Computed values

* orthorhombic NaSi2N3 (space group Imm2), (110) facet: r²SCAN+rVV10 surface energy 1.74 J/m²
* triclinic WTaCsO5F2 (space group P1): r²SCAN+rVV10 formation energy -2.91 eV per atom
* SrBePH (space group P3m1): HSE calculated least direct gap 3.09 eV, density 3.52 g/cm³, energy above competing phases -66 meV/atom
* trigonal Al2ZnP2S (space group P3m1): HSE calculated least direct gap 3.20 eV
* orthorhombic NiCu2Si (space group Cmce): r²SCAN bulk modulus 167 GPa
* orthorhombic AlWSi (space group Fdd2): r²SCAN bulk modulus 205 GPa
* triclinic Zr7HgSr16O32 (space group P-1): r²SCAN0 (remark: the magnetic order is undecided) magnetic moment 0.04 μB per atom
* orthorhombic In4Pt2Zr5 (space group Pnnm): r²SCAN shear modulus 53 GPa, Young's modulus 139 GPa
* Ti5C4O2 (space group C2/m), (001) surface: r²SCAN work function 4.67 eV
* monoclinic Mo35WN19 (space group Cm): r²SCAN formation energy -0.35 eV per atom
* rhombohedral La2Sr2As3 (space group R-3m): r²SCAN+rVV10 volume 35.3 Å³ per atom
* tetragonal Ir8Hf2CsSb2 (space group P4/mmm): r²SCAN bulk modulus 89 GPa